DFT results

According to r²SCAN for the defects, against the other code's G0W0 band edges, Sr3SnNb8O24 (strontium tin niobium oxide) [P1] has a p-type Fermi-level pinning energy relative to the G₀W₀ valence band maximum of 1.81 eV.